Simulation summary

* amorphous InGa3Zn2O8 with an amorphous HfO2 overlayer, O vacancy with added 2 H (charge +4; 6.2 Å into the amorphous InGa3Zn2O8 from the interface; nearest its centre are O at 1.4 Å, H at 1.6 Å and H at 2.2 Å) in a stack: PBEsol on HSE06 geometries (remark: atoms' shifts narrowly missed their lab check; one small model of the interface; includes a wider rearrangement of the stack; atoms move off their sites; the passivant doesn't stay bonded at the defect) defect-induced initial-state O 1s binding-energy shift for one atom 2.9 Å from the defect center (lower-valued of 2 site types at that distance) 0.63 eV, defect-induced chemical shift of the oxygen 1s binding energy (initial state, one atom, higher-valued of 2 environments at 2.9 Å from the defect centre) 1.29 eV, defect-induced initial-state Zn 2p core-level shift for one atom 3.0 Å from the defect center 0.57 eV, defect-induced initial-state O 1s core-level shift for one atom 3.0 Å from the defect center 0.74 eV, defect-induced initial-state In 3d core-level shift for one atom 3.0 Å from the defect center 0.75 eV, defect-induced initial-state O 1s core-level shift for one atom 3.2 Å from the defect center 1.70 eV
* SiO2/Si3N4 interface, interstitial O (charge -2; 0.8 Å into the amorphous SiO2 from the interface; nearest its centre are O at 0.0 Å, Si at 1.6 Å and Si at 1.7 Å) in a stack: PBEsol on HSE06 geometries (remark: atoms' shifts narrowly missed their lab check; one small model of the interface; atoms move off their sites) defect-induced initial-state O 1s binding-energy shift for one atom 2.7 Å from the defect center (lower-valued of 2 site types at that distance) -1.86 eV, defect-induced chemical shift of the oxygen 1s binding energy (initial state, one atom, higher-valued of 2 environments at 2.7 Å from the defect centre) -1.16 eV, defect-induced initial-state O 1s core-level shift for one atom 3.1 Å from the defect center -0.81 eV, defect-induced initial-state Si 2p core-level shift for one atom 3.1 Å from the defect center -1.52 eV, defect-induced initial-state N 1s core-level shift for one atom 3.2 Å from the defect center -2.89 eV, defect-induced initial-state Si 2p core-level shift for one atom 3.2 Å from the defect center -1.06 eV
* (001) silicon with HfO2 over an interlayer of SiO2, Si dangling bond (backed by two Si and one O) with B in place of the Si (charge 0; 1.0 Å into the Si from the Si/SiO2 interface at the channel's upper face; nearest its centre are B at 0.0 Å, O at 1.4 Å and Si at 2.1 Å) in a stack: PBEsol on HSE06 geometries (remark: atoms' shifts narrowly missed their lab check; one small model of the interface) defect-induced initial-state O 1s core-level shift for one atom 1.4 Å from the defect center 0.47 eV, defect-induced Si 2p core-level binding energy shift (initial-state approximation, mean of 2 atoms at 2.1 Å from the defect centre) 0.00 eV, defect-induced initial-state Si 2p core-level shift for one atom 2.8 Å from the defect center 0.14 eV, defect-induced initial-state Si 2p core-level shift for one atom 3.1 Å from the defect center 0.03 eV, defect-induced initial-state Si 2p core-level shift for one atom 3.2 Å from the defect center 0.04 eV, defect-induced initial-state O 1s core-level shift for one atom 3.4 Å from the defect center 0.00 eV
* 1L MoS2 covered by amorphous HfO2, O dangling bond (backed by two Hf) (charge -1; 1.2 Å into the amorphous HfO2 from the interface; nearest its centre are O at 0.0 Å, Hf at 2.0 Å and Hf at 2.0 Å) in a stack: PBEsol on HSE06+D3(BJ) geometries (remark: atoms' shifts narrowly missed their lab check; one small model of the interface) defect-induced initial-state O 1s core-level shift for one atom 0.0 Å from the defect center -1.63 eV, defect-induced initial-state Hf 4f binding-energy shift for one atom 2.0 Å from the defect center (lower-valued of 2 site types at that distance) -0.62 eV, defect-induced chemical shift of the hafnium 4f binding energy (initial state, one atom, higher-valued of 2 environments at 2.0 Å from the defect centre) -0.49 eV, defect-induced initial-state O 1s core-level shift for one atom 2.6 Å from the defect center -0.31 eV, defect-induced initial-state O 1s binding-energy shift for one atom 2.7 Å from the defect center (lower-valued of 2 site types at that distance) -0.30 eV, defect-induced chemical shift of the oxygen 1s binding energy (initial state, one atom, higher-valued of 2 environments at 2.7 Å from the defect centre) -0.16 eV